Computed values

We ran r2SCAN+rVV10 on amorphous germanium-antimony-selenium (21 at.% Ge, 25 at.% Sb and 54 at.% Se) (remark: a learned potential made the glass; this method failed its lab check; its conductivities tend to be low) and found that its 600 K thermal conductivity by the Allen-Feldman (AF) method is 0.162 W m⁻¹ K⁻¹. We ran r2SCAN+rVV10 on a-Ga8.3La7.9Te19.8O64 (remark: a learned potential made the glass; this method failed its lab check; its conductivities tend to be low) and found that its 100 K thermal conductivity by the Allen-Feldman (AF) method is 0.311 W m⁻¹ K⁻¹, its 150 K thermal conductivity by the Allen-Feldman (AF) method is 0.392 W m⁻¹ K⁻¹, its 200 K thermal conductivity by the Allen-Feldman (AF) method is 0.447 W m⁻¹ K⁻¹, its 250 K thermal conductivity by the Allen-Feldman (AF) method is 0.486 W m⁻¹ K⁻¹, its 400 K thermal conductivity by the Allen-Feldman (AF) method is 0.549 W m⁻¹ K⁻¹ and its 500 K thermal conductivity by the Allen-Feldman (AF) method is 0.568 W m⁻¹ K⁻¹. When amorphous Si65La30B5 oxide is calculated with r2SCAN+rVV10 (remark: a learned potential made the glass; this method failed its lab check; its conductivities tend to be low), the 100 K thermal conductivity by the Allen-Feldman (AF) method is 0.334 W m⁻¹ K⁻¹, the 150 K thermal conductivity by the Allen-Feldman (AF) method is 0.445 W m⁻¹ K⁻¹, the 200 K thermal conductivity by the Allen-Feldman (AF) method is 0.523 W m⁻¹ K⁻¹, the 250 K thermal conductivity by the Allen-Feldman (AF) method is 0.580 W m⁻¹ K⁻¹, the 400 K thermal conductivity by the Allen-Feldman (AF) method is 0.684 W m⁻¹ K⁻¹ and the 500 K thermal conductivity by the Allen-Feldman (AF) method is 0.723 W m⁻¹ K⁻¹. We ran r2SCAN+rVV10 on amorphous arsenic-tellurium (45 at.% As and 55 at.% Te) (remark: a learned potential made the glass; this method failed its lab check; its conductivities tend to be low) and found that its 100 K thermal conductivity by the Allen-Feldman (AF) method is 0.133 W m⁻¹ K⁻¹, its 150 K thermal conductivity by the Allen-Feldman (AF) method is 0.138 W m⁻¹ K⁻¹, its 200 K thermal conductivity by the Allen-Feldman (AF) method is 0.140 W m⁻¹ K⁻¹, its 250 K thermal conductivity by the Allen-Feldman (AF) method is 0.141 W m⁻¹ K⁻¹, its 400 K thermal conductivity by the Allen-Feldman (AF) method is 0.142 W m⁻¹ K⁻¹ and its 500 K thermal conductivity by the Allen-Feldman (AF) method is 0.142 W m⁻¹ K⁻¹. We ran r2SCAN+rVV10 on a-Ti17.4Zn12Ba5.8Ta3.5O61.3 (remark: a learned potential made the glass; this method failed its lab check; its conductivities tend to be low) and found that its 100 K thermal conductivity by the Allen-Feldman (AF) method is 0.393 W m⁻¹ K⁻¹, its 150 K thermal conductivity by the Allen-Feldman (AF) method is 0.539 W m⁻¹ K⁻¹, its 200 K thermal conductivity by the Allen-Feldman (AF) method is 0.645 W m⁻¹ K⁻¹, its 250 K thermal conductivity by the Allen-Feldman (AF) method is 0.721 W m⁻¹ K⁻¹, its 400 K thermal conductivity by the Allen-Feldman (AF) method is 0.845 W m⁻¹ K⁻¹ and its 500 K thermal conductivity by the Allen-Feldman (AF) method is 0.884 W m⁻¹ K⁻¹. We ran r2SCAN+rVV10 on a-Ga15.8Sn9.6In9.2W2.2O63.2 (remark: a learned potential made the glass; this method failed its lab check; its conductivities tend to be low) and found that its 600 K thermal conductivity by the Allen-Feldman (AF) method is 0.883 W m⁻¹ K⁻¹. We ran r2SCAN+rVV10 on a-Sn22.1Al13.5O64.4 (remark: a learned potential made the glass; this method failed its lab check; its conductivities tend to be low) and found that its 100 K thermal conductivity by the Allen-Feldman (AF) method is 0.416 W m⁻¹ K⁻¹, its 150 K thermal conductivity by the Allen-Feldman (AF) method is 0.588 W m⁻¹ K⁻¹, its 200 K thermal conductivity by the Allen-Feldman (AF) method is 0.715 W m⁻¹ K⁻¹, its 250 K thermal conductivity by the Allen-Feldman (AF) method is 0.808 W m⁻¹ K⁻¹, its 400 K thermal conductivity by the Allen-Feldman (AF) method is 0.959 W m⁻¹ K⁻¹ and its 500 K thermal conductivity by the Allen-Feldman (AF) method is 1.01 W m⁻¹ K⁻¹. We ran r2SCAN+rVV10 on amorphous Ti63Al20La17 oxide (remark: a learned potential made the glass; this method failed its lab check; its conductivities tend to be low) and found that its 100 K thermal conductivity by the Allen-Feldman (AF) method is 0.464 W m⁻¹ K⁻¹, its 150 K thermal conductivity by the Allen-Feldman (AF) method is 0.684 W m⁻¹ K⁻¹, its 200 K thermal conductivity by the Allen-Feldman (AF) method is 0.848 W m⁻¹ K⁻¹, its 250 K thermal conductivity by the Allen-Feldman (AF) method is 0.966 W m⁻¹ K⁻¹, its 400 K thermal conductivity by the Allen-Feldman (AF) method is 1.16 W m⁻¹ K⁻¹ and its 500 K thermal conductivity by the Allen-Feldman (AF) method is 1.22 W m⁻¹ K⁻¹. When amorphous Sb34Ge17Se49 is calculated with r2SCAN+rVV10 (remark: a learned potential made the glass; this method failed its lab check; its conductivities tend to be low), the 100 K thermal conductivity by the Allen-Feldman (AF) method is 0.146 W m⁻¹ K⁻¹, the 150 K thermal conductivity by the Allen-Feldman (AF) method is 0.154 W m⁻¹ K⁻¹, the 200 K thermal conductivity by the Allen-Feldman (AF) method is 0.158 W m⁻¹ K⁻¹, the 250 K thermal conductivity by the Allen-Feldman (AF) method is 0.159 W m⁻¹ K⁻¹, the 400 K thermal conductivity by the Allen-Feldman (AF) method is 0.161 W m⁻¹ K⁻¹ and the 500 K thermal conductivity by the Allen-Feldman (AF) method is 0.162 W m⁻¹ K⁻¹. When a-Hf28.4Ta4.2O67.4 is calculated with r2SCAN+rVV10 (remark: a learned potential made the glass; this method failed its lab check; its conductivities tend to be low), the 100 K thermal conductivity by the Allen-Feldman (AF) method is 0.402 W m⁻¹ K⁻¹, the 150 K thermal conductivity by the Allen-Feldman (AF) method is 0.555 W m⁻¹ K⁻¹, the 200 K thermal conductivity by the Allen-Feldman (AF) method is 0.674 W m⁻¹ K⁻¹, the 250 K thermal conductivity by the Allen-Feldman (AF) method is 0.762 W m⁻¹ K⁻¹, the 400 K thermal conductivity by the Allen-Feldman (AF) method is 0.907 W m⁻¹ K⁻¹ and the 500 K thermal conductivity by the Allen-Feldman (AF) method is 0.953 W m⁻¹ K⁻¹. When amorphous C61H26Si13 at 2.072 g/cm³ is calculated with r2SCAN+rVV10 (remark: a learned potential made the glass; this method failed its lab check; its conductivities tend to be low), the 600 K thermal conductivity by the Allen-Feldman (AF) method is 1.24 W m⁻¹ K⁻¹. When amorphous Ta58Ge31Al11 oxide is calculated with r2SCAN+rVV10 (remark: a learned potential made the glass; this method failed its lab check; its conductivities tend to be low), the 100 K thermal conductivity by the Allen-Feldman (AF) method is 0.341 W m⁻¹ K⁻¹, the 150 K thermal conductivity by the Allen-Feldman (AF) method is 0.454 W m⁻¹ K⁻¹, the 200 K thermal conductivity by the Allen-Feldman (AF) method is 0.534 W m⁻¹ K⁻¹, the 250 K thermal conductivity by the Allen-Feldman (AF) method is 0.593 W m⁻¹ K⁻¹, the 400 K thermal conductivity by the Allen-Feldman (AF) method is 0.698 W m⁻¹ K⁻¹ and the 500 K thermal conductivity by the Allen-Feldman (AF) method is 0.733 W m⁻¹ K⁻¹. We ran r2SCAN+rVV10 on amorphous Al35Hf35Zr30 oxide (remark: a learned potential made the glass; this method failed its lab check; its conductivities tend to be low) and found that its 100 K thermal conductivity by the Allen-Feldman (AF) method is 0.396 W m⁻¹ K⁻¹, its 150 K thermal conductivity by the Allen-Feldman (AF) method is 0.583 W m⁻¹ K⁻¹, its 200 K thermal conductivity by the Allen-Feldman (AF) method is 0.729 W m⁻¹ K⁻¹, its 250 K thermal conductivity by the Allen-Feldman (AF) method is 0.837 W m⁻¹ K⁻¹, its 400 K thermal conductivity by the Allen-Feldman (AF) method is 1.02 W m⁻¹ K⁻¹ and its 500 K thermal conductivity by the Allen-Feldman (AF) method is 1.07 W m⁻¹ K⁻¹. We ran r2SCAN+rVV10 on amorphous Hf57Al31Si6Ti6 oxide (remark: a learned potential made the glass; this method failed its lab check; its conductivities tend to be low) and found that its 100 K thermal conductivity by the Allen-Feldman (AF) method is 0.373 W m⁻¹ K⁻¹, its 150 K thermal conductivity by the Allen-Feldman (AF) method is 0.543 W m⁻¹ K⁻¹, its 200 K thermal conductivity by the Allen-Feldman (AF) method is 0.679 W m⁻¹ K⁻¹, its 250 K thermal conductivity by the Allen-Feldman (AF) method is 0.781 W m⁻¹ K⁻¹, its 400 K thermal conductivity by the Allen-Feldman (AF) method is 0.952 W m⁻¹ K⁻¹ and its 500 K thermal conductivity by the Allen-Feldman (AF) method is 1.01 W m⁻¹ K⁻¹. We ran r2SCAN+rVV10 on amorphous Ge7Se55Te38 (remark: a learned potential made the glass; this method failed its lab check; its conductivities tend to be low) and found that its 100 K thermal conductivity by the Allen-Feldman (AF) method is 0.124 W m⁻¹ K⁻¹, its 150 K thermal conductivity by the Allen-Feldman (AF) method is 0.129 W m⁻¹ K⁻¹, its 200 K thermal conductivity by the Allen-Feldman (AF) method is 0.130 W m⁻¹ K⁻¹, its 250 K thermal conductivity by the Allen-Feldman (AF) method is 0.131 W m⁻¹ K⁻¹, its 400 K thermal conductivity by the Allen-Feldman (AF) method is 0.132 W m⁻¹ K⁻¹ and its 500 K thermal conductivity by the Allen-Feldman (AF) method is 0.133 W m⁻¹ K⁻¹. When amorphous Si68Mg32 oxide is calculated with r2SCAN+rVV10 (remark: a learned potential made the glass; this method failed its lab check; its conductivities tend to be low), the 100 K thermal conductivity by the Allen-Feldman (AF) method is 0.494 W m⁻¹ K⁻¹, the 150 K thermal conductivity by the Allen-Feldman (AF) method is 0.700 W m⁻¹ K⁻¹, the 200 K thermal conductivity by the Allen-Feldman (AF) method is 0.842 W m⁻¹ K⁻¹, the 250 K thermal conductivity by the Allen-Feldman (AF) method is 0.942 W m⁻¹ K⁻¹, the 400 K thermal conductivity by the Allen-Feldman (AF) method is 1.11 W m⁻¹ K⁻¹ and the 500 K thermal conductivity by the Allen-Feldman (AF) method is 1.17 W m⁻¹ K⁻¹.